Computed values

compound	case	theory	remark	electric field in the film perpendicular to the interfaces (positive in the polarisation direction) [MV/cm]
short-circuited TiN(111)/Hf0.5Zr0.5O2(001)/TiN(111) capacitor with a polar Pca2_1 film and Ti-terminated electrodes	8 cation planes thick, ordered alloy, rock-salt TiN strained to fit the film, abrupt single-domain model, polarization counted from cubic fluorite, with Hf in place of all the outermost cations at its top interface, polarized away from the top interface	TASK on r2SCAN+rVV10 geometries	not checked against measurements; the film became distorted at an interface	-3.1